{"compound": "β-silicon nitride", "space_group": "P6₃/m", "system": "P_Si, q = 0, S = 1/2, approximately C1 symmetry", "method": "r2SCAN on HSE06 geometries", "remark": "this charge is never the stable one", "combined contribution of all nitrogen atoms to the net spin magnetisation [electrons]": 0.37, "combined contribution of all phosphorus atoms to the net spin magnetisation [electrons]": 0.38, "combined contribution of all silicon atoms to the net spin magnetisation [electrons]": 0.25}
{"compound": "Si2N2O", "space_group": "Cmc21", "system": "vacancy of Si, charge +1, spin 1/2, about C1 symmetry", "method": "DD-PBE0 on HSE06 geometries", "remark": "the state is in doubt", "combined contribution of all nitrogen atoms to the net spin magnetisation [electrons]": 0.17, "combined contribution of all oxygen atoms to the net spin magnetisation [electrons]": 0.84, "combined contribution of all silicon atoms to the net spin magnetisation [electrons]": -0.01}
{"compound": "m-zirconium dioxide", "system": "V_O–N_O complex, q = 0, S = 1/2, 4-fold and 3-fold coordinated O sites with mean Zr–O distances of 2.21 and 2.09 Å, approximate C1 symmetry", "method": "HSE", "combined contribution of all nitrogen atoms to the net spin magnetisation [electrons]": 0.05, "combined contribution of all oxygen atoms to the net spin magnetisation [electrons]": 0.26, "combined contribution of all zirconium atoms to the net spin magnetisation [electrons]": 0.69}
{"compound": "zinc(II) oxide (ZnO)", "system": "N_O–N_O complex, q = +1, S = 1/2, approximately C1 symmetry", "method": "PBEsol on HSE06 geometries", "remark": "this charge is never the stable one", "combined contribution of all nitrogen atoms to the net spin magnetisation [electrons]": 0.65, "combined contribution of all oxygen atoms to the net spin magnetisation [electrons]": 0.14, "combined contribution of all zinc atoms to the net spin magnetisation [electrons]": 0.21}